DFT results

europium hydroxide (#2) | r²SCAN+rVV10 | mass density: 5.32 g/cc | energy relative to competing phases: 10 meV per atom | cohesive energy E_c: 4.44 eV/atom; vs lab value: Eu(OH)3 (P63/m): density = 5.37 g/cm³
SrCa(O2)2 (I41/a) | DFT-HSE06 | calculated VBM–CBM gap: 5.28 eV
Nb3B8 (#12) | DFT-PBE | average volume per atom: 9.7 Å³ per atom
NaPd2Sb2 (I4/mmm) | DFT-r2SCAN | magnetic moment per atom: 0.00 μB/atom